Computed values

an isolated pair of neutral Ni and Nb atoms, lowest electronic state found, the interaction energy over the bare nuclei's repulsion by scalar-relativistic r²SCAN (remark: not checked against measurements) -> φ(r = 1.2 Å) 0.00267, φ(r = 1.3 Å) 0.00166, φ(r = 1.4 Å) 0.000973, φ(r = 1.5 Å) 0.000520, φ(r = 1.6 Å) 0.000215, φ(r = 1.8 Å) -0.000128
a-InGaZnO$_{4}$ at a low density of 4.75 g/cm³, metal with the most spin at an O vacancy (charge +1) by LAK on r²SCAN geometries (remark: not checked against measurements; a learned potential made the glass; the isotropic part lacks core polarization; such forms are almost never the stable ones; some sites may ionize in a larger cell) -> isotropic ¹¹⁵In hyperfine coupling (mean over 20 sites where that is In) 3281 MHz, Fermi-contact term of the ¹¹⁵In hyperfine interaction (lowest value among 20 sites where that atom is In) 1400 MHz, maximum ¹¹⁵In a$_{iso}$ across the 20 sites where that metal is indium 6823 MHz, scatter (1σ) of the isotropic ¹¹⁵In hyperfine coupling (over 20 sites where that is In) 1494 MHz, isotropic ¹¹⁵In hyperfine coupling (mean over the 6 sites where it's bonded to 3 O) 4167 MHz, isotropic ¹¹⁵In hyperfine coupling (mean over the 12 sites where it's bonded to 4 O) 2819 MHz
HfCl$_{4}$ on GaN(0001) terminated by a 3:1 mix of OH and H$_{2}$O on the top Ga atoms, coverage 0.95 per nm², intact by r²SCAN+rVV10 (remark: the slab has an unscreened polarization field; the surface is metastable, as it has a lower form; a bond of the surface opens) -> deformation energy of the surface 2.25 eV, deformation energy of the adsorbate 3.72 eV, interaction energy of adsorbate and substrate frozen in their adsorbed geometries -8.22 eV, nonlocal dispersion contribution to the adsorption energy -0.57 eV, adsorption-induced change in zero-point energy 0.03 eV, highest harmonic vibrational frequency of the adsorbate 315 cm-1
dissociation of adsorbed CH$_{2}$CCH$_{2}$ into adsorbed CH$_{2}$CCH and H on Mo(111) by RPBE//rev-vdW-DF2 -> E$_{a}$ from the adsorbed reactant 0.51 eV, apparent activation barrier, referenced to the gas-phase reactant -1.19 eV
gaseous Cu(NEtMe), name: (ethylmethylamido)copper by ωB97M-V without VV10//ωB97X-D3(BJ) (remark: not checked against measurements) -> average static electronic dipole polarizability 11.9 Å³
Si-terminated Mo$_{3}$Si(110) surface with one Si atom at 3.2 Å depth replaced by Ta by r²SCAN+rVV10 on rescaled rev-vdW-DF2 geometries (remark: the same calculation in rev-vdW-DF2 missed its lab check on pure metals) -> substitution energy of Ta for Si relative to bulk Ta and bulk Si 1.84 eV
In-Ga-Zn oxide (amorphous, 10:1:1 metal atomic ratio), O atom (bonded to 3 In; 2.95 Å from the defect) at an O vacancy holding one H (charge -1; as H on metal; the missing O was bonded to 2 In and 1 Ga; nearest metals Ga at 2.0 Å, In at 2.7 Å, In at 3.0 Å, In at 3.1 Å and In at 3.4 Å) by r2SCAN (remark: such values missed their lab check; a learned potential made the glass; it may ionize in a larger cell; metals trap two of the electrons, and in HSE06 such forms are almost never as stable as charge +1; includes a lasting rearrangement of the glass) -> oxygen-17 quadrupolar coupling C_Q 6.41 MHz, quadrupole asymmetry parameter η 0.24
monoclinic HfO2 in P21/c, interstitial Ni, charge +3, spin 1/2, about C1 symmetry, nucleus: Hf with 7 O at 2.02 to 2.23 Å and 1 Ni at 2.56 Å, 2.56 Å from the atom with the most spin by r²SCAN on HSE06 geometries -> N↑ − N↓ in the atom's Voronoi cell -0.002 electrons
In-Ga-Zn oxide (amorphous, 1:4:1 metal atomic ratio), O atom (bonded to 3 Ga; 3.62 Å from the defect) at interstitial H (charge +1; as a hydroxyl; nearest metals In at 2.4 Å, Ga at 2.5 Å, Ga at 2.6 Å, Ga at 2.8 Å and Ga at 3.0 Å) by r2SCAN (remark: such values missed their lab check; a learned potential made the glass) -> oxygen-17 quadrupolar coupling C_Q 5.36 MHz, quadrupole asymmetry parameter η 0.51
a Si dangling bond (backed by three Si) near the interface of HfSiO4 on Si(001), 0.7 Å into the Si from interface 1, the upper (001) face of Si against HfSiO4 by TASK (remark: one site in one model; one charge is only metastable; the same calculation in HSE06 failed its lab check) -> +1/0 CTL with respect to the VBM of Si -0.21 eV
4H-SiC, Si$_{C}$ defect, in its lowest form at each charge by HSE06 (remark: not checked against measurements) -> lowest principal elastic dipole moment at charge 0 (positive sign: defect expands the lattice) 22.4 eV, intermediate eigenvalue of the elastic dipole tensor in charge state 0 (positive for lattice expansion) 22.4 eV, largest principal value of the elastic dipole tensor in charge state 0 (positive for lattice expansion) 22.7 eV
polar orthorhombic (Pca21) Hf0.5Zr0.5O2 with Ba on 3.12% of the cation sites and compensating vacancies on 1.56% of the O sites, stress-free, one quasi-random Zr16Hf15BaO63 cell, uniform polarization reversal with oxygen crossing the cation planes, through Pbcm by r²SCAN+rVV10 (remark: not checked against measurements) -> ferroelectric switching barrier 142.2 meV per formula unit, energy difference between the reversed and initial states at fixed dopant positions 0.7 meV per formula unit, P$_{sp}$ (half the switching charge along c) 64.0 μC/cm2
bond cleavage in Ta(NH$_{2}$)Br$_{3}$* yielding Ta(NH$_{2}$)Br$_{2}$* + Br* on ε-TaN(10$\bar{1}$1) terminated by N atoms by optB88-vdW//rev-vdW-DF2 (remark: this method puts whole depositions too far uphill) -> ΔE of reaction with adsorbates at infinite separation -0.62 eV
3C-SiC (F-43m) containing 1.5×10²¹ cm⁻³ of substitutional As_C (3.12% of the C sublattice), periodic array of neutral dopants, at the undoped r2SCAN lattice, no spin-orbit coupling by HSE06 on r²SCAN geometries (remark: not checked against measurements) -> number of conduction electrons per impurity atom 1, theoretical host E$_{g}$ without dopants 2.223 eV
amorphous In-Ga-Zn oxide (In:Ga:Zn = 3:2:1), O atom (bonded to 3 In and 1 Zn at 2.06 to 2.27 Å), defect-free, quenched sample 2 by r2SCAN (remark: such values missed their lab check; a learned potential made the glass) -> oxygen-17 quadrupolar coupling C_Q 2.59 MHz, quadrupole asymmetry parameter η 0.76
SiH$_{4}$ on clean Co(0001), coverage 1.19 per nm², reacted: split into SiH3 (on Co) and H (on Co), 1 Si-H bond opened by rev-vdW-DF2 (remark: the same calculation in r2SCAN+rVV10 missed its lab check) -> reactive adsorption energy relative to the gas-phase molecule (negative = exothermic) -2.13 eV
beryllium-doped ZrO$_{2}$ in the polar Pca2_1 phase, Be on 3.12% of cation sites with compensating V_O on 1.56% of O sites, stress-free, one quasi-random Zr31BeO63 cell, single domain, axis 1 the long one and 3 along the polarization as counted from fluorite by PBEsol (remark: not checked against measurements; uncertain, as one strain is very soft) -> piezo coefficient d33 -11.7 pm/V, piezo coefficient d31 5.7 pm/V, piezo coefficient d32 -9.6 pm/V, piezo coefficient d15 8.8 pm/V, piezo coefficient d24 16.3 pm/V
V_O defect in the interface region of SiO$_{2}$ on Si(111), 3.8 Å into the amorphous SiO2 from interface 2, at a site bonded to 2 Si by HSE06 (remark: one site in one model; shallow levels aren't counted) -> single stable charge state over the full range of E$_{F}$ in the Si gap 0.00 e
a-Al$_{2}$O$_{3}$ (7.2 OH/nm²), reaction O-H* + MoO2Cl2 → O-MoO2Cl* + HCl at a full inhibitor layer of trichloro(propyl)silane (bound by Si(nPr)Cl3 + H* → SiC3H7Cl2* + HCl; 2.7 per nm²), less one molecule per cell,, 1.11 nm² cell, gas at 10 Pa by transition-state theory on HSE06-D3(BJ)//r²SCAN+rVV10 (remark: not checked against measurements; one patch of a glass that a learned potential made; the slab has a lower form; with estimated vibrations) -> Arrhenius activation energy for product desorption into the gas phase at 400 °C 0.53 eV, common logarithm of k$_{des}$ in s⁻¹ for the volatile product at 400 °C 12.2
the aqueous cleavage of the Ge-O bond of GeH(GeH3)2-OH (a cluster model of germanium) by HF2⁻, 3 further explicit waters, etchant at 1 mol/L, an alternative to the lowest path found, associative path by r²SCAN-D4/SMD//B3LYP-D4 (remark: this method missed its lab check; rough, as a constrained structure stands in for a saddle) -> activation free energy at 25 °C (largest rise from the reactants or any earlier minimum) 53.1 kJ/mol
GaSb, Al$_{i}$ defect by HSE06 (remark: a lower state may be missing; this method missed its lab check) -> q$_{max}$ (stable charge states) 1 e, lowest stable charge state q 0.00 e
C54 TiGe$_{2}$, with a the shortest axis and c the longest by PBEsol (remark: not checked against measurements) -> S$_{F}$, summed over both spins 22.0 Å⁻², average Fermi velocity 6.80 ×10⁵ m/s, electronic density of states at the Fermi energy, N(E$_{F}$) 0.355 states/(eV atom)
the reaction Ir(hfac)* → Ir(CF3C(O)CC(CF3)O)* + H* on Ir(111), hfac: hexafluoroacetylacetonate by harmonic transition-state theory on optB88-vdW//rev-vdW-DF2 (remark: the same calculation in rev-vdW-DF2 missed its lab check on barriers) -> base-10 logarithm of the forward reaction rate constant in s⁻¹ at 200 °C -0.7, base-10 logarithm of the forward reaction rate constant in s⁻¹ at 300 °C 1.6, base-10 logarithm of the forward reaction rate constant in s⁻¹ at 400 °C 3.2, log10 k$_{b}$ (s⁻¹ per site, unit coverages) at 300 °C 2.4
InF + H channel of gas-phase InHF dissociation by ωB97M-V//ωB97X-D3(BJ) (remark: not checked against measurements) -> bond dissociation energy at 0 K 0.72 eV